crystal & space group & functional & minimum eigenvalue of the hole effective-mass tensor [m_0] & maximum eigenvalue of the hole effective-mass tensor [m_0] & energy separation to the next band at the valence band maximum [eV] & min[E_CB2(k) − E_CB1(k)] for k near the CBM (r2SCAN) [eV] & closest approach in energy of the top valence band to the next lower band around the VBM [eV] \\
\hline
InSnSbO6 & No. 8 & a calculation of effective masses (r2SCAN on HSE06's structure, without spin-orbit coupling) & 2.34 & 28.81 & 0.05 & 3.24 & 0.00 \\